Simulation summary

formula & symmetry & theory & remark & enthalpy of mixing ΔH$_{mix}$ from the P6/mmm end members MoB$_{2}$ and WB$_{2}$ [meV per atom] \\
\hline
Mo2WB6 & R-3m & RPA@r2SCAN & doubtful: the cell and its end members may not have kept one structure & -6.295 \\